Calculations on a-Ti0.50Si0.50/Si interface model 1 with B_Si in plane 4 (site 1, 4 Si in the first shell) with r2SCAN (VASP, unrelaxed) yield a segregation energy relative to the bulk of -0.706 eV and a change in electron Schottky barrier height of 0.643 eV. Calculations on a-Ti0.50Si0.50/Si interface model 6 with Ga_Si in plane 4 (site 1, 4 Si in the first shell) with r2SCAN (VASP, relaxed, k points: 4) yield a segregation energy relative to the bulk of -0.395 eV, a change in electron Schottky barrier height of 0.654 eV and a volume change on adding the dopant of 2.25 Å³. With r2SCAN (VASP, relaxed, spin orbit: False), we obtain for Si-site In at the junction of amorphous Ti0.50Si0.50 with Si (sample no. 11, layer 2, site no. 4, local environment: 3 Ti, 2 Si) a segregation energy relative to the bulk of -1.84 eV, a change in electron Schottky barrier height of -0.00672 eV and a volume change on adding the dopant of 3.63 Å³. Calculations on the In-doped a-Ti0.62(Si,Ge)0.38/Si0.5Ge0.5 contact (sample 3, dopant on Ge site 3 in plane 1, next to 3 Ti, 1 Ge and 2 Si) with PET-MAD (a learned potential, unrelaxed) yield a segregation energy relative to the bulk of 0.181 eV. Calculations on substitutional Se on Si site 4 (6 Ti and 1 Si neighbors) in the film of the amorphous Ti0.50Si0.50/Si contact (sample 6) with HSE06+SOC yield a segregation energy relative to the bulk of -2.78 eV and a change in electron Schottky barrier height of -0.074 eV. Calculations on the S_Si point defect in layer 1 of Si0.5Ge0.5/a-Ti0.50(Si,Ge)0.50 interface sample 5 (site 3, coordination environment: 1 Ti, 2 Ge, 2 Si) with PET-MAD (a learned potential, unrelaxed) yield a segregation energy relative to the bulk of -0.909 eV. Calculations on P in a void of the film (site 1, with 1 Ti, 2 Ge and 4 Si as neighbours) at a contact of amorphous Ti0.50(Si,Ge)0.50 on Si0.5Ge0.5, sample 14 with r2SCAN (VASP, relaxed) yield a segregation energy relative to the bulk of 1.02 eV, a change in electron Schottky barrier height of 0.0189 eV and a volume change on adding the dopant of 11.6 Å³. With r2SCAN (VASP, relaxed), we obtain for the Si-site Ga impurity in the amorphous overlayer of Ti0.50(Si,Ge)0.50/Si0.5Ge0.5 contact sample #7 (site #9, neighbors Ti ×3, Ge ×3, Si ×1) a segregation energy relative to the bulk of -0.623 eV, a change in electron Schottky barrier height of -0.0421 eV and a volume change on adding the dopant of -0.122 Å³. With PET-MAD (a learned potential, unrelaxed), we obtain for the As_Si point defect in layer 1 of Si0.5Ge0.5/a-Ti0.50(Si,Ge)0.50 interface sample 16 (site 2, coordination environment: 2 Ti, 2 Ge, 1 Si) a segregation energy relative to the bulk of -0.551 eV. Calculations on the Se-doped a-Ti0.33(Si,Ge)0.67/Si0.5Ge0.5 contact (sample 2, dopant on Ge site 3 in plane 1, next to 1 Ti, 2 Ge and 1 Si) with HSE06+SOC yield a segregation energy relative to the bulk of -1.63 eV and a change in electron Schottky barrier height of -0.682 eV.